Calculated properties

Calculations on Ga2CuPdLa in P4/nmm, no. 129 with r2SCAN yield a 5d orbital population per La atom (occupied states) of 2.1, an occupied La 5d band center relative to the Fermi level of -2.36 eV, a 4f orbital population per La atom (occupied states) of 0.2, an occupied La 4f band center relative to the Fermi level of -1.74 eV, a 4d orbital population per Pd atom (occupied states) of 9.2 and an occupied Pd 4d band center relative to the Fermi level of -3.50 eV. Calculations on HfInCuTe2Se in Cmcm, no. 63 with r2SCAN+rVV10 yield a 5s orbital population per Te atom (occupied states) of 1.7, an occupied Te 5s band centre relative to the VBM of -11.61 eV, a 5p orbital population per Te atom (occupied states) of 4.4, an occupied Te 5p band centre relative to the VBM of -3.12 eV, a 4p orbital population per Se atom (occupied states) of 4.7 and an occupied Se 4p band centre relative to the VBM of -4.05 eV. With r2SCAN, we obtain for RuNdSi2 in P21/m, no. 11 a 5d orbital population per Nd atom (occupied states) of 2.3, an occupied Nd 5d band center relative to the Fermi level of -2.54 eV, a 4d orbital population per Ru atom (occupied states) of 7.5, an occupied Ru 4d band center relative to the Fermi level of -2.77 eV, a 3p orbital population per Si atom (occupied states) of 2.7 and an occupied Si 3p band center relative to the Fermi level of -3.49 eV. With r2SCAN+rVV10, we obtain for MgSb2Se4 in C2/m a 5s orbital population per Sb atom (occupied states) of 1.9, an occupied Sb 5s band centre relative to the VBM of -8.53 eV, a 5p orbital population per Sb atom (occupied states) of 2.5, a 4p orbital population per Se atom (occupied states) of 4.7 and an occupied Se 4p band centre relative to the VBM of -2.70 eV.